Crystal  Space group  Theory  Remark  Excess enthalpy over a mechanical mixture of Fm-3m Fr2AgInCl6 and Fm-3m Cs2AgInCl6 [meV per atom]
cubic FrCsAgInCl6  No. 216  PBEsol+SOC  doubtful: it includes the strain energy of another functional's geometry  0.162